ωB97M-V/C-PCM//B3LYP-D4 predicts that the aqueous cleavage of the Hf-N bond of Hf(OH)3-NH2 (a cluster model of the oxidised surface of a nitride of Hf) by water (3 further explicit waters, in pure water, hydrolysis) (remark: this method missed its lab check; the metal has fewer neighbors than in many solids, so may react far more easily than its film; the metal may hold too few waters; ωB97M-V's barriers on metals are below measured ones) has an overall free-energy barrier ΔG‡ (25 °C, largest climb from the reactants or any earlier minimum) of 50.1 kJ mol⁻¹ and a log10(k_Eyring/s⁻¹) per bond at 25 °C in pure water of 4.0.

ωB97M-V/SMD//B3LYP-D4 predicts that the aqueous cleavage of the W-N bond of WO2(OH)-NHWO2OH (a cluster model of the oxidised surface of a nitride of W) by F⁻ (3 further explicit waters, etchant at 1 mol/L, a path on which the metal first binds the new group) (remark: this method missed its lab check; the metal has fewer neighbors than in many solids, so may react far more easily than its film; the metal may hold too few waters; ωB97M-V's barriers on metals are below measured ones; forms with a further bridge, which can be much lower, were left out) has an overall free-energy barrier ΔG‡ (25 °C, largest climb from the reactants or any earlier minimum) of 34.0 kJ mol⁻¹ and a log10 of the reaction rate per bond in 1/s from the Eyring equation at 25 °C with 1 M etchant of 6.8.

LC-ωPBE-D3(BJ)/SMD//B3LYP-D4 gives the oxidative attack of H2O2 on the Si–Si bond of the SiGe model cluster Si(OH)3-Si(SiH3)2GeH3 in aqueous solution (3 further explicit waters, etchant at 1 mol/L, an alternative to the lowest path found, multistep oxidation) (remark: this method missed its lab check) an overall free-energy barrier ΔG‡ (25 °C, largest climb from the reactants or any earlier minimum) of 132.0 kJ mol⁻¹.

PBE0-D3(BJ)/SMD//B3LYP-D4 gives the HF-assisted oxidation by H2O2 in water of the Si-Ge bond in a SiH(GeH3)(OH)-GeH3 cluster representing SiGe (3 further explicit waters, etchant at 1 mol/L, its parts already together, multistep oxidation) (remark: this method missed its lab check; ωB97M-V's barriers for Ge and SiGe are far above those from measured etch rates) an overall free-energy barrier ΔG‡ (25 °C, largest climb from the reactants or any earlier minimum) of 77.5 kJ mol⁻¹ and a lg(k/s⁻¹) per bond from Eyring theory at 25 °C and c(preassociated etchant) = 1 mol/L of -0.8.

LC-ωPBE-D3(BJ)/SMD//B3LYP-D4 predicts that the wet chemical oxidation of the Ga-N bond in GaN (cluster model GaCl2(H2O)-NH2) by aqueous Br2 (3 further explicit waters, etchant at 1 mol/L, multistep oxidation) (remark: this method missed its lab check; a lower path may exist; rough, as its top isn't a saddle; the metal has fewer neighbors than in many solids, so may react far more easily than its film; the metal may hold too few waters; ωB97M-V's barriers on metals are below measured ones) has an overall free-energy barrier ΔG‡ (25 °C, largest climb from the reactants or any earlier minimum) of 88.6 kJ mol⁻¹ and a log10 of the reaction rate per bond in 1/s from the Eyring equation at 25 °C with 1 M etchant of -2.7.

PBE0-D3(BJ)/SMD//B3LYP-D4 predicts that aqueous-phase B–O bond scission by H2O, assisted by NH3, in the B(OH)F–OSi(OH)3 cluster model of borosilicate glass (3 further explicit waters, etchant at 1 mol/L, associative path) (remark: this method missed its lab check) has an overall free-energy barrier ΔG‡ (25 °C, largest climb from the reactants or any earlier minimum) of 56.4 kJ mol⁻¹ and a log10 of the reaction rate per bond in 1/s from the Eyring equation at 25 °C with 1 M etchant of 2.9.

r²SCAN-D4/SMD//B3LYP-D4 gives Si–O bond breaking by H2O in aqueous solution for Si(C6H5)(OH)2–OSiH3, a cluster model of a low-k dielectric film or silane monolayer (3 further explicit waters, in pure water, an alternative to the lowest path found, associative path) (remark: this method missed its lab check) an overall free-energy barrier ΔG‡ (25 °C, largest climb from the reactants or any earlier minimum) of 76.3 kJ mol⁻¹.

r²SCAN-D4/SMD//B3LYP-D4 predicts that Si–N bond cleavage by F⁻ in the silicon nitride cluster model Si(OH)3-NHSiH3 in aqueous solution (2 further explicit waters, etchant at 1 mol/L, an alternative to the lowest path found, associative path) (remark: this method missed its lab check; ωB97M-V's Si-N barriers are far below those from measured etch rates) has an overall free-energy barrier ΔG‡ (25 °C, largest climb from the reactants or any earlier minimum) of 50.5 kJ mol⁻¹.

PBE0-D3(BJ)/SMD//B3LYP-D4 predicts that the aqueous cleavage of the Ge-Se bond of GeH2(OH)-SeGeH3 (a cluster model of GeSe) by HCl (3 further explicit waters, etchant at 1 mol/L, its parts already together, associative path) (remark: this method missed its lab check) has an overall free-energy barrier ΔG‡ (25 °C, largest climb from the reactants or any earlier minimum) of 55.8 kJ mol⁻¹ and a lg(k/s⁻¹) per bond from Eyring theory at 25 °C and c(preassociated etchant) = 1 mol/L of 3.0.

PBE0-D3(BJ)/SMD//B3LYP-D4 gives the aqueous oxidation of the Si-B bond of SiH2(OH)-BH3⁻ (a cluster model of boron-doped silicon) by H2O2 with F⁻ (3 further explicit waters, etchant at 1 mol/L, its parts already together, one-step oxidation) (remark: this method missed its lab check; continuum solvation is poor at so high a charge) an overall free-energy barrier ΔG‡ (25 °C, largest climb from the reactants or any earlier minimum) of 125.6 kJ mol⁻¹ and a lg(k/s⁻¹) per bond from Eyring theory at 25 °C and c(preassociated etchant) = 1 mol/L of -9.2.

ωB97M-V/C-PCM//B3LYP-D4 gives the Si-Si bond of SiH(OH)-Si on an edge of an H-terminated ten-atom silicon cluster (a (100) surface model), oxidized by peroxyacetic acid in the presence of HF in water (3 further explicit waters, etchant at 1 mol/L, its parts already together, an alternative to the lowest path found, multistep oxidation) (remark: this method missed its lab check) an overall free-energy barrier ΔG‡ (25 °C, largest climb from the reactants or any earlier minimum) of 86.3 kJ mol⁻¹.

r²SCAN-D4/SMD//B3LYP-D4 gives Ge-Ge bond breaking by HF in aqueous germanium etching (cluster model GeH2(GeH3)-GeH3) (no further explicit waters, etchant at 1 mol/L, direct path with no adduct) (remark: this method missed its lab check; ωB97M-V's barriers for Ge and SiGe are far above those from measured etch rates) an overall free-energy barrier ΔG‡ (25 °C, largest climb from the reactants or any earlier minimum) of 183.1 kJ mol⁻¹ and a log10 of the reaction rate per bond in 1/s from the Eyring equation at 25 °C with 1 M etchant of -19.3.

r²SCAN-D4/SMD//B3LYP-D4 predicts that HF-mediated Si–O bond scission in the SiO2 model cluster SiF3-OSiH3 in water (2 further explicit waters, etchant at 1 mol/L, associative path) (remark: this method missed its lab check) has an overall free-energy barrier ΔG‡ (25 °C, largest climb from the reactants or any earlier minimum) of 37.2 kJ mol⁻¹ and a log10 of the reaction rate per bond in 1/s from the Eyring equation at 25 °C with 1 M etchant of 6.3.

PBE0-D3(BJ)/SMD//B3LYP-D4 predicts that the splitting of TaO(OH)2-OTaO(OH)2 (model cluster for Ta2O5) at its Ta–O bond by the HF2⁻ anion together with the NH4⁺ cation in aqueous medium (3 further explicit waters, etchant at 1 mol/L, its parts already together, a path on which the metal first binds the new group) (remark: this method missed its lab check; rough, as its top isn't a saddle; the metal has fewer neighbors than in many solids, so may react far more easily than its film; the metal may hold too few waters; ωB97M-V's barriers on metals are below measured ones; forms with a further bridge, which can be much lower, were left out) has an overall free-energy barrier ΔG‡ (25 °C, largest climb from the reactants or any earlier minimum) of 54.6 kJ mol⁻¹ and a lg(k/s⁻¹) per bond from Eyring theory at 25 °C and c(preassociated etchant) = 1 mol/L of 3.2.

PBE0-D3(BJ)/SMD//B3LYP-D4 gives the hydrolysis of the Si–O bond of Si(OH)3-OH in aqueous solution (1 further explicit water, in pure water, an alternative to the lowest path found, associative path) (remark: this method missed its lab check) an overall free-energy barrier ΔG‡ (25 °C, largest climb from the reactants or any earlier minimum) of 102.2 kJ mol⁻¹.

LC-ωPBE-D3(BJ)/SMD//B3LYP-D4 predicts that the aqueous cleavage of the Si-O bond of Si(GeH3)3-OH (a cluster model of SiGe) by HF2⁻ (3 further explicit waters, etchant at 1 mol/L, associative path) (remark: this method missed its lab check) has an overall free-energy barrier ΔG‡ (25 °C, largest climb from the reactants or any earlier minimum) of 52.4 kJ mol⁻¹ and a log10 of the reaction rate per bond in 1/s from the Eyring equation at 25 °C with 1 M etchant of 3.6.

ωB97M-V/C-PCM//B3LYP-D4 predicts that hydrolysis of the In–P bond in the InP cluster model In(OH)2(H2O)-PH2 by H2O in aqueous solution (3 further explicit waters, in pure water, hydrolysis) (remark: this method missed its lab check; the metal has fewer neighbors than in many solids, so may react far more easily than its film; the metal may hold too few waters; ωB97M-V's barriers on metals are below measured ones) has an overall free-energy barrier ΔG‡ (25 °C, largest climb from the reactants or any earlier minimum) of 104.6 kJ mol⁻¹ and a log10(k_Eyring/s⁻¹) per bond at 25 °C in pure water of -5.5.

ωB97M-V/SMD//B3LYP-D4 predicts that Si–O bond scission in Si(OH)3-OSi(OH)3, a molecular model of SiO2, via acidic hydrolysis with H3O⁺ in water (6 further explicit waters, etchant at 1 mol/L, associative path) (remark: this method missed its lab check; a lower path may exist; probably too high, as the hydronium must stay beside the bond) has an overall free-energy barrier ΔG‡ (25 °C, largest climb from the reactants or any earlier minimum) of 75.9 kJ mol⁻¹, a log10 of the reaction rate per bond in 1/s from the Eyring equation at 25 °C with 1 M etchant of -0.5 and a log10 of the bimolecular Eyring rate constant per bond (L mol⁻¹ s⁻¹, 25 °C, dilute limit) of -0.5.

ωB97M-V/C-PCM//B3LYP-D4 gives the breaking by OH⁻, in water, of the Ge-Ge bond of a corner Ge(OH)-Ge on a ten-atom germanium cage capped with H (a (111)-face cluster model of germanium) (3 further explicit waters, etchant at 1 mol/L, direct path with no adduct) (remark: this method missed its lab check; ωB97M-V's barriers for Ge and SiGe are far above those from measured etch rates) an overall free-energy barrier ΔG‡ (25 °C, largest climb from the reactants or any earlier minimum) of 80.5 kJ mol⁻¹ and a log10 of the reaction rate per bond in 1/s from the Eyring equation at 25 °C with 1 M etchant of -1.3.

ωB97M-V/C-PCM//B3LYP-D4 predicts that the splitting of Si(OH)F2-OSi(OH)3 (model cluster for SiO2) at its Si–O bond by the OH⁻ anion together with the N(CH3)4⁺ cation in aqueous medium (3 further explicit waters, etchant at 1 mol/L, its parts already together, associative path) (remark: this method missed its lab check) has an overall free-energy barrier ΔG‡ (25 °C, largest climb from the reactants or any earlier minimum) of 69.6 kJ mol⁻¹ and a lg(k/s⁻¹) per bond from Eyring theory at 25 °C and c(preassociated etchant) = 1 mol/L of 0.6.

ωB97M-V/SMD//B3LYP-D4 predicts that the aqueous cleavage of the Si-H bond of Si(OH)-H on an edge of a ten-atom cage cut from silicon and capped with H, as on a (100) face (a cluster model of silicon) by water (helped by NH3) (3 further explicit waters, etchant at 1 mol/L, associative path) (remark: this method missed its lab check; rough, as its top isn't a saddle) has an overall free-energy barrier ΔG‡ (25 °C, largest climb from the reactants or any earlier minimum) of 74.1 kJ mol⁻¹, a log10 of the reaction rate per bond in 1/s from the Eyring equation at 25 °C with 1 M etchant of -0.2 and a log10 of the bimolecular Eyring rate constant per bond (L mol⁻¹ s⁻¹, 25 °C, dilute limit) of -0.2.

PBE0-D3(BJ)/SMD//B3LYP-D4 gives the breaking by HF2⁻, in water, of the Ge-Ge bond of a corner Ge(OH)-Ge on a ten-atom germanium cage capped with H (a (111)-face cluster model of germanium) (3 further explicit waters, etchant at 1 mol/L, associative path) (remark: this method missed its lab check; ωB97M-V's barriers for Ge and SiGe are far above those from measured etch rates) an overall free-energy barrier ΔG‡ (25 °C, largest climb from the reactants or any earlier minimum) of 133.8 kJ mol⁻¹ and a log10 of the reaction rate per bond in 1/s from the Eyring equation at 25 °C with 1 M etchant of -10.7.

ωB97M-V/C-PCM//B3LYP-D4 predicts that the reaction of the H2PO4⁻ anion with Hf(OH)3–OHf(OH)3 (model compound for HfO2) that cleaves the Hf–O linkage in water (3 further explicit waters, etchant at 1 mol/L, a path on which the metal first binds the new group) (remark: this method missed its lab check; the metal has fewer neighbors than in many solids, so may react far more easily than its film; the metal may hold too few waters; ωB97M-V's barriers on metals are below measured ones; forms with a further bridge, which can be much lower, were left out) has an overall free-energy barrier ΔG‡ (25 °C, largest climb from the reactants or any earlier minimum) of 59.1 kJ mol⁻¹ and a log10 of the reaction rate per bond in 1/s from the Eyring equation at 25 °C with 1 M etchant of 2.4.

LC-ωPBE-D3(BJ)/SMD//B3LYP-D4 predicts that the Hf-O bond of Hf(OH)3-OZr(OH)3 (model cluster of doped or mixed HfO2) cleaved in water by HCl (3 further explicit waters, etchant at 1 mol/L, its parts already together, a path on which the metal first binds the new group) (remark: this method missed its lab check; the metal has fewer neighbors than in many solids, so may react far more easily than its film; the metal may hold too few waters; ωB97M-V's barriers on metals are below measured ones; forms with a further bridge, which can be much lower, were left out) has an overall free-energy barrier ΔG‡ (25 °C, largest climb from the reactants or any earlier minimum) of 57.8 kJ mol⁻¹ and a lg(k/s⁻¹) per bond from Eyring theory at 25 °C and c(preassociated etchant) = 1 mol/L of 2.7.